First-principles data

compound & system & method & remark & log10 of the reaction probability per collision from the gas (300 °C, if the layer doesn't block it) \\
\hline
reaction Ru(PhEt)(chd)* → Ru(PhEt)* + chd* on Ru(0001) precovered with 5.0 H per nm² & 1.59 nm² cell, PhEt: ethylbenzene, chd: 1,3-cyclohexadiene & harmonic transition-state theory on RPBE//rev-vdW-DF2 & the search may have missed a lower arrangement of the layer; no saddle, and the path may rise further; may be too fast, as any rise to the separated fragments isn't counted & -40.7 \\